We ran rev-vdW-DF2 on the (110) surface of Hf2PdCu (P4/mmm) (9.2 Å film) and found that its WF is 4.16 eV.
When a (11-20) slab of TiTaZnC (about 9 Å thick (on the ordered crystal's own axes), with Hf for the outermost Ti) is calculated with r²SCAN, the WF is 3.12 eV.
When Nb4AlC2As(11-20) surface (P-6m2) (4.8 Å film) is calculated with AM05, the WF is 3.57 eV.
We ran HSE on the (010) surface of CaZn2AlSi (Imm2) (12.3 Å film) and found that its WF is 3.78 eV.
When LaTiSb2(101) surface (P4/nmm) (11.9 Å film) is calculated with GGA-PBEsol, the WF is 4.09 eV.
We ran r²SCAN on the (010) surface of V2Se3 (Cm) (5.2 Å film) (remark: doubtful: the cells may be in different spin or electronic states, so their differences needn't come from the stated change) and found that its WF is 4.93 eV.
When the (11-20) surface of Sc4PtCu2Al (R-3m) (11.5 Å film) is calculated with SG4, the WF is 3.59 eV.
When Ir5InGa4(110) surface (P4/mmm) (4.2 Å film) is calculated with vdW-DF2, the WF is 4.81 eV.